With transition-state theory on optB88-vdW//r²SCAN+rVV10, we obtain for bis(cyclopentadienyl)cobalt adsorbed on a full inhibitor layer of (dimethylamino)trimethylsilane (bound by SiMe3(NMe2) + H* → SiC3H9* + C2H7N; 0.7 per nm²) on SiOCH, modeled as methylated amorphous SiO$_{2}$ with 2.8 Si-CH$_{3}$ and 1.4 OH per nm² (supercell area 1.45 nm², p$_{gas}$ = 10 Pa) (remark: not checked against measurements; one patch of a glass that a learned potential made; the slab may have a lower form; with estimated vibrations) a base-10 logarithm of the equilibrium fractional coverage of the intact adsorbate at 250 °C, without reactions of -5.5.

Calculations on an O atom (bonded to 1 In and 2 Ga at 1.83 to 2.15 Å) in amorphous multicomponent oxide with In, Ga and Zn cations in a mole ratio of 2:3:1 (defect-free, melt-quenched sample 1) with r²SCAN (remark: such values missed their lab check; a learned potential made the glass) yield a ¹⁷O NMR quadrupolar coupling parameter C_Q of 5.38 MHz and an EFG asymmetry parameter η of 0.52.